| compound | space group | functional | computed bandgap [eV] |
|---|---|---|---|
| Ga₃AlN₂P₂ | Cmm2 | LDA | 0.0 |